Computed values

Sc₂TiGa (P4/mmm) | HSE06 | elastic constant C13 74.86 GPa | elastic constant C33 105.0 GPa | elastic constant C44 96.60 GPa | Poisson's ratio (Hill average) 0.248 | longitudinal speed of sound in a polycrystal 5.911 km/s | transverse speed of sound in a polycrystal 3.423 km/s
ZnCo₂In (P4/mmm) | PBEsol | formation energy 0.09 eV/atom